- V$_{3}$SiC in Cmcm, (110) surface, 8.6 Å thick layer: HISS theoretical energy band gap 0.0 eV